Calculated properties

Q: What does r2SCAN+SOC give for the (001) surface plane of Ir-Pt compound IrPt (I4_1/amd) (thickness t = 11.6 Å)?
A: The work function is 5.66 eV.

Task: estimate the PBEsol+DMFT result for neutral In_{Cu} in Sc-Co-Cu-In compound ScCoCuIn (F-43m) (simulation box of 32 atoms).
Answer: largest lasting moment of a d shell in the paramagnet 0.690 μB and largest instantaneous moment of a d shell 1.504 μB

Q: What does LDA+U give for orthorhombic CuGeO3 (Pmma) (remark: not the ground state)?
A: The largest spin moment on one atom is 0.667 μB.

Q: What does PBEsol give for the (010) surface plane of Al2CuGaHf3Rh2 (Amm2) (thickness t = 18.5 Å)?
A: The work function is 4.20 eV.

Q: What does r2SCAN+SOC give for the (10-11) surface of Na2ThAs2 (P-3m1) (17.2 Å film) (remark: doubtful: it includes the strain energy of another functional's geometry)?
A: The surface energy is 1.43 J/m2.

Task: estimate the HSE06 result for the (010) surface plane of strontium rhodium boride SrRh2B2 (Fddd) (thickness t = 7.0 Å).
Answer: work function 3.75 eV

Q: What does HSE06 give for manganese monoboride (MnB) (Cmcm)?
A: The density of states within about 0.4 eV of the Fermi level is 0.264 states/eV per atom, the spin polarisation near the Fermi level is -22.45 % and the largest spin moment on one atom is 3.174 μB.

Task: estimate the PBEsol result for the (110) surface of VTaNbC3 (I4mm) (4.4 Å film).
Answer: density of states within about 0.2 eV of the Fermi level 0.451 states/eV per atom

Task: estimate the PBEsol result for Ag6SnSb (P-6m2).
Answer: density of states within about 0.4 eV of the Fermi level 0.278 states/eV per atom, shear modulus (Hill average) 24.93 GPa, Young's modulus (Hill average) 69.06 GPa, highest zone-centre vibration of the computed cell 158.7 cm⁻¹, Poisson's ratio (Hill average) 0.385 and longitudinal speed of sound in a polycrystal 3.647 km/s

Task: estimate the r²SCAN result for the (11-20) surface plane of Ag-Cu compound Ag3Cu (P-6m2) (thickness t = 4.2 Å).
Answer: surface energy 1.11 J/m2

Task: estimate the optB88-vdW result for Ru substituting for V (site 1 of 3) in V5S8 (C2/m) (1 in 10) (remark: doubtful: it includes the strain energy of another functional's geometry).
Answer: substitution energy 1.40 eV

Q: What does PBEsol give for the Ti-Ta-Mo compound Ti2TaMo6 (C2/m)?
A: The elastic Debye temperature is 398.6 K.

Task: estimate the PBEsol result for Re4CrSi3 (I4/mcm).
Answer: formation energy -0.22 eV/atom

Task: estimate the PBEsol result for barium hafnium sulfide (BaHfS3) (Cmcm) (remark: doubtful).
Answer: hole mass (harmonic mean over directions) 0.438 m_e

Task: estimate the AM05 result for BrPZn2 (I-42d) (remark: doubtful).
Answer: hole mass (harmonic mean over directions) 0.751 m_e

Q: What does HSE06 give for N_{O} in sodium trithiophosphate (Na3POS3) (Cmc2_1) (1 of 4 replaced)?
A: The calculated widest gap near the Fermi level is 1.908 eV, the calculated gap between filled and empty levels is 1.908 eV, the net spin moment of the cell is 1 μB and the largest spin moment on one atom is 0.506 μB.